First-principles data

1. wolframite-type ScTaO4, gap: G0W0: the Bethe-Salpeter equation (on r2SCAN's bands, from G0W0's gap) theoretical photon energy of the first bright exciton (counted from G0W0's gap) 5.59 eV